Computed values

compound & symmetry & case & method & ΔV/V$_{0}$ [%] \\
\hline
CaGa2 & P63/mmc & at 0.5 GPa & DFT-PBE & -1.040 \\
VWO5 & I4mm & at 3 GPa & DFT-PBE & -2.256 \\
HfZr & P-6m2 & at 3 GPa & DFT-PBEsol & -2.657 \\
Al$_{2}$NP & P3m1 & under 10 GPa pressure & DFT-PBE & -7.461 \\
lithium bismuth niobium oxide (Li$_{2}$BiNbO$_{6}$) & R$\bar{3}$ & under 8 GPa pressure & DFT-PBE & -5.725 \\
yttrium lead tantalum oxide (YPb$_{2}$TaO$_{6}$) & P4/mmm & under 12 GPa pressure & DFT-PBE & -6.972 \\
intermetallic Pt$_{2}$In$_{3}$Ga & P$\bar{4}$m2 & under 3 GPa pressure & DFT-PBE & -2.874 \\
tantalum pentoxide & I4/mmm & under 2 GPa pressure & DFT-PBEsol & -1.307 \\
cupric oxide & P6$_{3}$/mmc & under 0.5 GPa pressure & PBE+D3(BJ) & -1.337 \\
GaBNP & P3m1 & at 6 GPa & r2SCAN+rVV10 & -8.914 \\
zinc thallium gallium oxide (ZnTlGaO$_{4}$) & R3m & under 1.5 GPa pressure & DFT-PBEsol & -0.918 \\
strontium lead titanium oxide (Sr$_{2}$PbTi$_{3}$O$_{9}$) & P4/mmm & under 16 GPa pressure & DFT-r2SCAN & -6.959 \\
ScGaO3 & R32 & at 8 GPa & DFT-PBE & -3.958 \\
Mg$_{4}$As$_{2}$O$_{9}$ & P$\bar{3}$ & under 8 GPa pressure & DFT-PBE & -4.837 \\
ruthenium niobium nitride (Ru$_{2}$Nb$_{3}$N$_{5}$) & R$\bar{3}$m & under 3 GPa pressure & DFT-PBE & -1.153 \\
gallium scandium oxide (GaSc$_{3}$O$_{6}$) & R$\bar{3}$ & under 12 GPa pressure & DFT-PBE & -7.368 \\
intermetallic Li$_{6}$In$_{5}$Al & P3m1 & under 10 GPa pressure & DFT-PBE & -16.52 \\
Ni3Fe & R-3m & at 12 GPa & DFT-PBEsol & -4.883 \\
TiTaNb2N4 & P4/mmm & at 3 GPa & DFT-PBEsol & -0.886 \\
sodium tetrachloroindate & R$\bar{3}$m & under 3 GPa pressure & DFT-PBEsol & -7.335 \\
Pb3Hf2TiO9 & P4/mmm & at 4 GPa & DFT-PBE & -2.258 \\
intermetallic CoAg$_{2}$Al & P3m1 & under 10 GPa pressure & DFT-PBEsol & -6.373 \\
titanium orthosilicate & I4$_{1}$md & under 1.5 GPa pressure & DFT-PBE & -0.659 \\
niobium dioxide & I4$_{1}$/amd & under 6 GPa pressure & DFT-PBE & -3.256 \\